Computed values

compound & symmetry & case & theory & remark & result \\
\hline
CaO4Cl2 & Ccce & sheet, 2 layers & r2SCAN+D3(BJ) & - & calculated band gap 3.11 eV \\
elpasolite cesium sodium yttrium chloride & - & Se incorporated on the Cl sublattice (Se_Cl), site fraction 1/24 & HSE06 hybrid DFT & - & calculated widest gap near the Fermi level 3.413 eV; calculated gap between filled and empty levels 1.557 eV; net spin moment of the cell 1 μB; largest spin moment on one atom 0.517 μB \\
hexagonal MnCoGe & - & Ga incorporated on the Co sublattice (Ga_Co), site fraction 1/12 & GAM & doubtful: it includes the strain energy of another functional's geometry & substitution energy 0.99 eV \\
LiLaC2O6 & C2/c & neutral Li antisite on the La site (Li_La), 40-atom cell, μi = μi(pure element) & GGA-PBEsol & - & defect formation energy 9.02 eV \\
(100)-oriented SrTcO3 surface & C2/m & 12.2-Å-thick slab & MACE-MPA-0 (machine-learned potential) & - & surface energy 0.58 J/m2 \\
Mg3CTe & Pm-3m & - & r2SCAN meta-GGA & - & volume 17.8 Å³/atom \\
BaSr4Ca8 & C2/m & (100) surface, 18.9 Å film & DFT-LDA & - & work function 1.41 eV \\
AgInSeSO8 & Cm & - & r2SCAN meta-GGA & - & shear modulus (Hill average) 19.91 GPa; Young's modulus (Hill average) 51.36 GPa; energy of mixing from AgInSe2O8 and AgInS2O8 in the C2/m structure 4.090 meV/atom; longitudinal speed of sound in a polycrystal 3.845 km/s; transverse speed of sound in a polycrystal 2.091 km/s; elastic Debye temperature 288.0 K \\
Mo7Ag & P4/mmm & neutral Ag-on-Mo antisite (site 3 of 3), 32-atom cell, Ag-rich & GGA-PBEsol & - & defect formation energy 1.76 eV \\
Ag3Cu & R-3m & (10-10) surface, 8.1 Å film & EAM (force field) & - & surface energy 0.99 J/m2 \\
(110)-oriented Pb3Sn3SeTe5 surface & P2/m & 11.6-Å-thick slab & DFT-LDA & - & ionization energy 4.64 eV \\
Ba6IrO2 & C2/m & - & MGGAC & - & density of states within about 0.4 eV of the Fermi level 0.671 states/eV per atom \\